ZrTiO4 (space group P2/c), (001) surface, 5.1 Å film by PBE+U -> ionization energy 5.96 eV